Task: estimate the HSE06 result for the complex formed by a hafnium atom occupying a silicon lattice site and a vacant oxygen site (Hf_Si–Va_O) in alpha-quartz silicon dioxide (No. 154) (overall spin moment 0 μB when the defect charge is +2, 1 μB when it is +1, metastable arrangement when it is +2) (remark: one charge is never the lowest (negative U); one vibration describes it poorly; such barriers missed their lab check, and real ones can be far lower).
Answer: classical thermal barrier for hole capture from the 1D configuration-coordinate model, starting charge state +1 0.05 eV

Task: estimate the LAK on r²SCAN geometries result for a Zn atom (bonded to 4 O at 1.91 to 2.12 Å) in a-InGaZnO4 (cooling rate 270 K/ps) (defect-free, melt-quenched sample 1) (remark: such values missed their lab check; a learned potential made the glass).
Answer: QCC C_Q for Zn-67 -20.3 MHz

Q: What does r²SCAN+rVV10 give for NMe3 adsorbed on bare Rh(111) (molecularly adsorbed at 1.01 per nm²)?
A: The shortest N-Rh bond length between adsorbate and surface is 2.20 angstrom and the largest change in C-N bond length on adsorption is 0.029 angstrom.

Q: What does one-shot HSE06 on r²SCAN+rVV10 orbitals and geometries give for a freestanding (110)-oriented rutile SnO2 (P42/mnm) film 8 cation layers thick (bare surfaces) (remark: not checked against measurements; the k-mesh can miss a band edge)?
A: The IP (average of both sides) is 8.62 eV.

Task: estimate the HSE06 on r²SCAN+rVV10 geometries result for a t-HfO2 (110) slab in vacuum (P42/nmc, 6 cation layers) (2 adsorbed NH3 per face per 26 Å² surface unit cell, indices based on a 3.6 × 3.6 × 5.2 Å unit cell) (remark: not checked against measurements; the film left that phase as it relaxed, and what it became depends on the search; the phase may yet survive in DFT; sensitive to the arrangement of H).
Answer: unsigned vacuum potential jump ΔV_vac between opposite faces 0.00 eV

Task: estimate the PBE0-D3(BJ)//ωB97X-D3(BJ) result for the post-reactive complex for RhCl3 + Si2H6 → Rh(SiH3)Cl2 + SiH3Cl (silylation, gas phase) (singlet state) (remark: not checked against measurements; a ground state's spin is unsure).
Answer: H − H(separated reactants) at 298 K -294.5 kJ mol⁻¹

Q: What does LC-ωPBE-D3(BJ)/SMD//B3LYP-D4 give for Si–N bond rupture upon H3PO4 attack on the silicon nitride model compound Si(NH2)2F-NH2 in aqueous media (3 added explicit waters, c(etchant) = 1 mol/L, along the associative path) (remark: this method missed its lab check)?
A: The G(INT3, adduct) − G(separated reactants) at 25 °C is -58.6 kJ mol⁻¹, the ΔG_IM4 relative to the sum of the isolated reactants (adduct, T = 25 °C) is -88.2 kJ mol⁻¹, the free energy of TS5 (3 H transfers) relative to isolated reactants at 25 °C is -83.8 kJ mol⁻¹, the relative free energy ΔG of the adduct IM5 at 25 °C (separated reactants taken as zero) is -130.0 kJ mol⁻¹, the TS6 Gibbs energy vs. free reactants (Si-N bond rupture, 25 °C) is -80.3 kJ mol⁻¹ and the Gibbs free energy of the product complex relative to the separated reactants at 25 °C is -120.6 kJ mol⁻¹.

Task: estimate the r²SCAN+rVV10 + transition-state theory with a kT/h prefactor result for Ge dangling bond back-bonded to two Ge and one O near the Al2O3/Ge(001) interface (0.3 Å into the Ge from interface 2, the lower (001) face of Ge against Al2O3, total charge 0, reaction: Ge• + H2 → Ge-H + H) (remark: one path at one site in one model; the released atom ends up bonded, not free; an end point may not be fully relaxed; more than one step, with one saddle converged; not checked against measurements).
Answer: log10 of the reverse-reaction rate per second with zero-point vibrational energy correction, 125 °C 6.0 and log10 of the reverse-reaction rate per second with zero-point vibrational energy correction, 400 °C 9.0

Q: What does HSE06 (partly with r²SCAN force constants) + T-matrix and Boltzmann transport give for iron at an interstitial site (Fe_i) in cubic diamond (carbon) (defect conc. 1E20/cm³, zero charge, 2 unpaired e⁻) (remark: the same calculation in r2SCAN missed its lab check; leaves out scattering by the defect's spin or reorientation; from a small supercell, whose images affect the defect strongly)?
A: The lattice thermal conductivity at 300 K with defect scattering from force-constant changes only (defect mass neglected) is 560 W m-1 K-1.

Task: estimate the r²SCAN ΔSCF on r²SCAN+rVV10 geometries result for a Cl atom (in Cl3Zr; bonded to Zr, and to Zn of the surface; one of 2 alike) of the adsorbed product of the step O-H* + ZrCl4 → O-ZrCl3* + HCl on hydroxyl-covered wurtzite-type ZnO(0001) bearing 5.6 bridge-bonded OH groups per square nanometer (surface coverage 0.92 nm⁻²) (remark: its lab check passed, but had no case like this; the slab has an unscreened polarization field; the slab's own field lowers the top's lines by roughly 0.2 eV against the substrate's; the product may have lower forms).
Answer: Cl 2p3/2 BE (vs. E_vac of the adsorbate-free surface, one-point calibration to experiment) 201.87 eV

Q: What does binary-encounter-Bethe (BEB) theory on Hartree-Fock orbitals with an ωB97M-V threshold give for gaseous InH(NEt2) (name: (diethylamido)hydridoindium) (remark: not checked against measurements)?
A: The total electron-impact ionization cross section Q_ion(8 eV) is 0.112 Å², the total electron-impact ionization cross section Q_ion(10 eV) is 0.648 Å², the total electron-impact ionization cross section Q_ion(12 eV) is 1.36 Å², the total electron-impact ionization cross section Q_ion(15 eV) is 2.98 Å², the total electron-impact ionization cross section Q_ion(20 eV) is 6.67 Å² and the total electron-impact ionization cross section Q_ion(30 eV) is 12.0 Å².

Q: What does scalar-relativistic r²SCAN give for the carbon–thallium neutral-atom pair in isolation (spin-polarized (unrestricted), lowest state found)?
A: The ⟨S²⟩ value at R = 0.5 Å is 0.75, the ⟨S²⟩ value at R = 0.6 Å is 0.76, the ⟨S²⟩ value at R = 0.7 Å is 0.76, the ⟨S²⟩ value at R = 0.8 Å is 0.75, the ⟨S²⟩ value at R = 0.9 Å is 0.75 and the ⟨S²⟩ value at R = 1 Å is 0.75.